{"compound": "rhombohedral YPdGa2 intermetallic", "space_group": "R-3m", "method": "DFT-HSE06", "theoretical band gap [eV]": 0.00}
{"compound": "tetragonal Mo3Cu2 intermetallic", "space_group": "I4/mmm", "method": "DFT-HSE06", "theoretical band gap [eV]": 0.00}
{"compound": "tetragonal K2Ca2PAs", "space_group": "P4mm", "method": "DFT-HSE06", "theoretical band gap [eV]": 2.21}
{"compound": "hexagonal ZnV4GaC2 (zinc vanadium gallium carbide)", "space_group": "P-6m2", "system": "with the lattice vectors of MgV4GaC2", "method": "r²SCAN+SOC", "theoretical band gap [eV]": 0.00}
{"compound": "triclinic MgGa2SeSTe2", "space_group": "P1", "method": "DFT-HSE06", "theoretical band gap [eV]": 2.39}
{"compound": "orthorhombic CaMgY4O8 (calcium magnesium yttrium oxide)", "space_group": "Amm2", "method": "DFT-HSE06", "theoretical band gap [eV]": 4.75}
{"compound": "NaGeH", "space_group": "P21/m", "system": "on the lattice of NaSnH", "method": "DFT-HSE06", "theoretical band gap [eV]": 0.00}
{"compound": "rhombohedral MgCd5Se6 (magnesium cadmium selenide)", "space_group": "R3", "method": "HISS+SOC", "theoretical band gap [eV]": 2.12}
{"compound": "monoclinic Mg2TiO4 (magnesium titanium oxide)", "space_group": "C2/m", "method": "GW (G₀W₀@r²SCAN)", "theoretical band gap [eV]": 4.91}
{"compound": "rhombohedral ordered Mg0.8Zn0.2Se", "space_group": "R3m", "system": "with the lattice vectors of Mg4ZnS5", "method": "DFT-HSE06", "theoretical band gap [eV]": 3.62}
{"compound": "B4As3P", "space_group": "P-43m", "method": "MS1", "theoretical band gap [eV]": 1.64}
{"compound": "In2AlAsSb2", "space_group": "Imm2", "method": "DFT-PBEsol", "theoretical band gap [eV]": 0.00}
{"compound": "orthorhombic La2NiSn3 intermetallic", "space_group": "Pmm2", "system": "with the lattice vectors of La2NiGe3", "method": "DFT-HSE06", "theoretical band gap [eV]": 0.00}
{"compound": "AgTlSTe", "space_group": "I212121", "method": "PBEsol+D3(BJ)", "theoretical band gap [eV]": 0.00}
{"compound": "tetragonal Al2CS", "space_group": "P-4m2", "method": "DFT-HSE06", "theoretical band gap [eV]": 1.20}
{"compound": "Lu2Ge2O7", "space_group": "C2/m", "method": "DFT-r2SCAN", "theoretical band gap [eV]": 4.51}